DFT results

Calculations on Mo migration by the interstitial mechanism in WSi2 (I4/mmm) with PBEsol on r2SCAN geometries (remark: not checked against measurements) yield a migration barrier within the (001) plane of 1.32 eV and an E_m (3D), upper bound of 2.34 eV.
With rev-vdW-DF2//r2SCAN+rVV10, we obtain for the reaction SiH2* → SiH* + H* (decomposition of an adsorbed fragment; the group's H moves to a surface Si atom that is bonded to its site) bridging neighbouring atoms of two dimers in one row (Si and Si) on otherwise clean Si(001)-2×1, with one Ge atom just under the site (2.36 nm² cell) (remark: not checked against measurements) a reaction energy for forming the product at the most favorable site found of -0.59 eV.
With r2SCAN+rVV10, we obtain for wurtzite GaN with Zn on 16.7% of the cation sites and Zr on 16.7% of the cation sites ((0001) film at -2% biaxial strain, one quasi-random Ga32Zn8Zr8N48 cell) a volume per cation of 23.53 Å^3, a c/a axial ratio of 1.656, a mean wurtzite u value of 0.3747 and a σ_∥ (mean in-plane stress, tensile positive) of -7.0 GPa.
With HSE06 on r2SCAN+rVV10 geometries, we obtain for monoclinic P21/c ZrO2 with 12.5% cation-site Gd doping and 3.12% of O sites vacant for charge compensation (-2% biaxial strain relative to the polar phase's (001) plane, lowest-energy orientation for this phase, one Zr28Gd4O62 SQS cell) (remark: not checked against measurements; 4f levels left out) a computed energy band gap (counting any defect levels) of 5.16 eV.